First-principles data

crystal	symmetry	case	method	remark	result
hexagonal SrHgSn	P6_3mc, no. 186	+2% uniaxial strain along [0001]	rev-vdW-DF2	-	density of states within about 0.2 eV of the Fermi energy 0.198 states/eV per atom
trigonal ordered Sn0.5Ge0.5	P-3m1, no. 164	-	r2SCAN	-	density of states within about 0.2 eV of the Fermi energy 0.188 states/eV per atom; average vF 4.432 10⁵ m/s; direction-averaged Drude plasma frequency 2.191 eV; ab-plane unscreened plasma frequency 2.482 eV; Drude ħω_p (c-axis component) 1.440 eV; direction-averaged ρλ 57.46 10⁻¹⁶ Ω m²
NbPd2Al3	P4/mmm	-	HSE06	-	density of states within about 0.2 eV of the Fermi energy 0.243 states/eV per atom
tetragonal MgAu2Sn	P4/mmm, no. 123	-	r2SCAN	-	density of states within about 0.2 eV of the Fermi energy 0.300 states/eV per atom
cubic HfPtCuIn	F-43m, no. 216	-	HISS	-	density of states within about 0.2 eV of the Fermi energy 0.216 states/eV per atom; average vF 5.546 10⁵ m/s
Ta3Ru2In3	P-62m	-	HSE06	-	density of states within about 0.2 eV of the Fermi energy 0.296 states/eV per atom
NiAs-type IrSn	P6_3/mmc, no. 194	-	optB88-vdW	-	density of states within about 0.2 eV of the Fermi energy 0.395 states/eV per atom; average vF 7.681 10⁵ m/s
rhombohedral Li2BaMg2Si2	R-3m, no. 166	-	LDA	-	density of states within about 0.2 eV of the Fermi energy 0.143 states/eV per atom
Cu3ZnN	Pm-3m	-	PBEsol+D3(BJ)	-	density of states within about 0.2 eV of the Fermi energy 0.431 states/eV per atom
AgCuSb	F-43m	-4.5% biaxial strain in the (001) plane, other dimensions held	LDA+SOC	-	density of states within about 0.2 eV of the Fermi energy 0.315 states/eV per atom; average vF 10.11 10⁵ m/s
hexagonal Zr3IrGa5	P-62m, no. 189	-	r2SCAN	-	density of states within about 0.2 eV of the Fermi energy 0.360 states/eV per atom
orthorhombic HfNbRuCu	Pmmm, no. 47	-	BEEF-vdW	-	density of states within about 0.2 eV of the Fermi energy 0.632 states/eV per atom; average vF 4.431 10⁵ m/s
tetragonal Cu2ZnPbSe4	I-4, no. 82	at 6 GPa	r²SCAN-L	-	density of states within about 0.2 eV of the Fermi energy 0.220 states/eV per atom
monoclinic Cu2HgGeTe2SSe	Cm, no. 8	-1.2% uniaxial strain along [001]	r2SCAN	-	density of states within about 0.2 eV of the Fermi energy 0.060 states/eV per atom; E_strain 0.742 meV per atom; uniaxial normal stress (compression negative) -0.792 GPa
monoclinic Sc2CuPdAl2	C2/m, no. 12	-	HISS	-	density of states within about 0.2 eV of the Fermi energy 0.410 states/eV per atom
cubic AlPd3	Pm-3m, no. 221	-	HSE06	-	density of states within about 0.2 eV of the Fermi energy 0.563 states/eV per atom; average vF 4.578 10⁵ m/s
orthorhombic VIr	-	-1.5% uniaxial strain along [100]	HSE06	-	density of states within about 0.2 eV of the Fermi energy 0.143 states/eV per atom; E_strain 4.503 meV per atom; uniaxial normal stress (compression negative) -7.121 GPa
B19 nickel titanium	-	-	r2SCAN	doubtful: the average over energy may be far from the value at the Fermi level itself, and can even change the other way	density of states within about 0.2 eV of the Fermi energy 0.829 states/eV per atom
tetragonal TaAgAl	I4mm, no. 107	on the lattice of TaPtAl	HSE03	-	density of states within about 0.2 eV of the Fermi energy 0.376 states/eV per atom; average vF 5.227 10⁵ m/s
trigonal Al2TaC3	P-3m1, no. 164	-	r2SCAN	-	density of states within about 0.2 eV of the Fermi energy 0.278 states/eV per atom; G_Hill 118.3 GPa; Young's modulus (Voigt–Reuss–Hill average) 303.5 GPa; elastic tensor component C11 435.9 GPa; elastic tensor component C12 140.2 GPa; elastic tensor component C13 131.6 GPa
cubic Nb3Ir	Pm-3n, no. 223	+1% biaxial strain in the (001) plane	PBEsol	-	density of states within about 0.2 eV of the Fermi energy 0.689 states/eV per atom; E_strain 5.165 meV per atom; average in-plane stress (tensile positive) 4.890 GPa
cubic CoIr7	Fm-3m, no. 225	-	LDA	-	density of states within about 0.2 eV of the Fermi energy 1.231 states/eV per atom; highest spin magnetic moment among all atomic sites 0.000 μB
tetragonal Mn2CoGa	P4mm, no. 99	-	PBEsol+SOC	-	density of states within about 0.2 eV of the Fermi energy 0.884 states/eV per atom; highest spin magnetic moment among all atomic sites 2.925 μB; maximum absolute local orbital moment 0.046 μB
tetragonal LaCuZnGa2	I-4m2, no. 119	-	HSE12+SOC	-	density of states within about 0.2 eV of the Fermi energy 0.294 states/eV per atom